Computed values

With r²SCAN+rVV10, we obtain for ScBi3Se4TeS in Cm a mean distance from Bi to its 6 nearest neighbours of 2.986 Å and a mean distance from Sc to its 6 nearest neighbours of 2.797 Å. With DFT-PBEsol, we obtain for Na2Ge2BiSbTe6 in Cm, monoclinic a mean distance from Bi to its 6 nearest neighbours of 3.109 Å and a mean distance from Sb to its 6 nearest neighbours of 3.052 Å. With hybrid DFT (HSE06), we obtain for BiSbSi2O7 in C2, monoclinic a mean distance from Bi to its 6 nearest neighbours of 2.373 Å and a mean distance from Sb to its 6 nearest neighbours of 2.317 Å.